Simulation summary

[GGA-PBE] β-Mg2P2O7(110) surface, 5.0 Å thin film: IP = 7.30 eV
[PBE+D3(BJ)] BiSbS2I2 in Pmc21, sheet, 1 layer: cleavage energy = 0.56 J/m2
[GGA-PBEsol] rock-salt SrS in Fm-3m: frequency of the highest optical mode at Γ in the computed cell = 217.3 1/cm
[GGA-PBEsol] B2 W0.5Mo0.5(110) surface in Pm-3m, cubic, 17.8 Å thin film: work function = 4.71 eV
[Stillinger-Weber (force field)] ordered Zn0.5Cd0.5Se0.5S0.25Te0.25 in Pmm2, orthorhombic: polycrystalline shear wave velocity = 2.412 km s⁻¹, Debye temperature from elastic wave velocities = 271.1 K
[GGA-PBEsol] Li5PCl2 in P2/m, neutral Li vacancy (site 1 of 5), 32-atom cell: calculated largest energy gap near the Fermi level = 1.442 eV, calculated E_gap (HOMO-LUMO) = 0.000 eV
[GGA-PBE] rock-salt YBi: volume = 31.7 Å³/atom
[B3LYP] rhodochrosite (MnCO3): calculated largest energy gap near the Fermi level = 5.287 eV, calculated E_gap (HOMO-LUMO) = 5.287 eV, highest spin moment of any atom = 4.569 μ_B; vs measured: ordered moment = 5 μB (calcite, for Mn)
[GGA-PBE] YCu(110) surface in Pm-3m, cubic, 4.8 Å thin film: D(E) averaged from about 0.2 eV below to about 0.2 eV above EF = 1.154 states/eV per atom
[r2SCAN+rVV10] Fe6CoNiB8 in Pm, monoclinic: D(E) averaged from about 0.4 eV below to about 0.4 eV above EF = 0.584 states/eV per atom, near-EF spin polarization = -33.35 %, highest spin moment of any atom = 1.759 μ_B
[GGA-PBEsol] Li2Ga2SO3 in Pc, monoclinic: volume = 12.6 Å³/atom
[rVV10] monoclinic CoAs2(001) surface, 8.0 Å thin film: work function = 5.01 eV
[GGA-PBE] WSiC2 in P6_3mc, hexagonal: heat of formation = 0.29 eV/atom
[PET-OMat-S (machine-learned potential)] Zr2RuFeSe2 in R3m, rhombohedral: bulk modulus K = 115 GPa
[PBE+U] CuO(101) surface in P4_2/mmc, tetragonal, 7.7 Å thin film: work function = 5.07 eV; vs measured: CuO (C2/c): work function = 5.34 eV (photoelectric threshold of semiconductor, surface possibly not fully clean)
[PBE+D3(BJ)] BiSbS3 in R3m, rhombohedral, 2D slab, layer number N = 1 (remark: doubtful): electron affinity = 5.17 eV
[GGA-PBEsol] In, (111) film, about 9 Å thick, with Ta for the outermost In: D(E) averaged from about 0.2 eV below to about 0.2 eV above EF = 1.289 states/eV per atom
[MACE-MPA-0 (machine-learned potential)] ordered InP0.2As0.8 in R3m, rhombohedral: heat of formation = -0.24 eV/atom
[rigid-ion Morse (force field)] LiNbO3-type ZnGeO3 in R3c: volume = 9.4 Å³/atom
[optB88-vdW] SnBi4Te7 in P-3m1, trigonal, Pb dopant on a Bi site (site 2 of 2), 8.33% Pb-doped: calculated largest energy gap near the Fermi level = 0.339 eV, calculated E_gap (HOMO-LUMO) = 0.000 eV
[MACE-MPA-0 (machine-learned potential)] HfRhGe in P-62m, hexagonal: volume = 16.6 Å³/atom
[GGA-PBEsol] ordered Hf2.5Zr0.5SiO8 in I-4m2, tetragonal: volume = 10.3 Å³/atom
[GGA-PBEsol] ordered Zn0.5Cd0.5CO3 in R-3, rhombohedral: crystallographic density Dx = 4.773 g/cc, average distance from each atom to its closest neighbor = 1.475 Å, lattice parameter along the a axis = 4.804 Å, c-axis length = 15.55 Å, average distance from Cd to its 6 nearest neighbors = 2.304 Å, average distance from Zn to its 6 nearest neighbors = 2.097 Å
[GGA-PBE] wurtzite AlAs(10-10) surface, 13.9 Å thin film: specific surface energy = 0.62 J/m2